{"formula": "CsH", "sg": "P-6m2", "case": "neutral H vacancy, 36-atom cell", "experimental value": "CsH (Fm-3m): band gap 4.4 eV (at zero pressure)", "xc": "DFT-r2SCAN", "calculated largest spacing between adjacent energy levels near the Fermi level [eV]": 1.993, "calculated energy of the lowest unoccupied state relative to the highest occupied state [eV]": 0.811}
{"formula": "CuAgZnSiS4", "sg": "Pc", "xc": "DFT-HSE06", "mass density [g/cc]": 4.155, "mean NN distance [angstrom]": 2.229, "a-axis length [angstrom]": 6.310, "cell length b [angstrom]": 6.727, "unit cell dimension c [angstrom]": 9.699, "conventional-cell β [°]": 130.3}
{"formula": "KLi2SbSe4", "sg": "I-42m", "case": "(100) surface, 3.5 Å film", "xc": "DFT-r2SCAN", "calculated band-gap energy [eV]": 2.21}
{"formula": "Co₃Si", "sg": "I4/mcm, #140", "xc": "PBEsol+DMFT", "largest long-lived d-shell local moment in the paramagnetic state [Bohr magnetons]": 0.339, "maximum equal-time d-shell moment [Bohr magnetons]": 1.450}
{"formula": "BaRh₂In", "sg": "R3̄m, #166", "xc": "BEEF-vdW", "remark": "doubtful: it includes the strain energy of another functional's geometry", "enthalpy of formation [eV/atom]": -0.33}
{"formula": "Ba₃SrNb₂O₉", "sg": "P3̄m1, #164", "case": "Sn_Nb, 1 out of 4", "xc": "SCAN0", "calculated largest spacing between adjacent energy levels near the Fermi level [eV]": 3.406, "calculated energy of the lowest unoccupied state relative to the highest occupied state [eV]": 0.000, "net spin magnetisation per cell [Bohr magnetons]": 1, "maximum local spin moment [Bohr magnetons]": 0.326}
{"formula": "CsRbSn₂Bi₂", "sg": "Cm, #8", "xc": "SCAN+rVV10", "remark": "doubtful: it includes the strain energy of another functional's geometry", "energy of mixing ΔE_mix (reference states: CsSnBi and RbSnBi, both in space group P63mc) [meV per atom]": 2.001}
{"formula": "Al₇P₂As₅", "sg": "Imm2, #44", "case": "Si_As (site 3 of 3), 1 out of 10", "xc": "DFT-PBEsol", "remark": "doubtful: it relaxed to a cell whose proportions differ from the given one's by over 8%", "substitution energy E_sub [eV]": 2.14}